We ran PBEsol on HgAlInTe<sub>4</sub> (mercury aluminum indium telluride) in C2, #5 and found that its ΔE<sub>mix</sub> vs. I-4 HgAl<sub>2</sub>Te<sub>4</sub> and I-4 HgIn<sub>2</sub>Te<sub>4</sub> is -2.897 meV per atom.